Calculated properties

r2SCAN gives Au_i in Pd2Si (space group P-62m, No. 189) a Bader charge of Au of -0.50 e, a magnetic moment of Au of 0 μB, a relaxation volume of 21.1 Å³, a shortest Au-Si distance of 2.51 Å and a shortest Au-Pd distance of 2.63 Å. r2SCAN predicts that an extra Au atom in amorphous InGaZnO4 (charge +1, mean over cells) (remark: a learned potential made the glass) has a Bader charge of Au (at the start of migration) of 0.41 e, a net spin moment (at the start of migration) of 0.0 μB, a distance from Au to its nearest atom (at the start of migration) of 2.00 Å and a strain energy of the glass (at the start of migration) of 1.53 eV. r2SCAN predicts that Au_C in W2C (space group P-31m, No. 162) (energetically preferred site among the inequivalent ones) has a Bader charge of Au of -0.71 e, a magnetic moment of Au of 0 μB, a relaxation volume of 14.3 Å³, a shortest Au-W distance of 2.47 Å and a shortest Au-C distance of 2.80 Å.